First-principles data

Calculations on the gas-phase dissociation EtCpH → EtCp + H (parent molecule: 1-ethylcyclopentadiene) with ωB97M-V//ωB97X-D3(BJ) (remark: not checked against measurements) yield a bond cleavage energy at 0 K of 3.39 eV.
Calculations on an isolated pair of neutral Cl and Fe atoms (lowest electronic state found, relative to the separate atoms) with scalar-relativistic ωB97M-V (remark: not checked against measurements) yield an interatomic potential at 0.5 Å of 863.1 eV, an interatomic potential at 0.6 Å of 500.4 eV, an interatomic potential at 0.7 Å of 284.4 eV, an interatomic potential at 0.8 Å of 161.3 eV, an interatomic potential at 0.9 Å of 96.37 eV and an interatomic potential at 1 Å of 61.08 eV.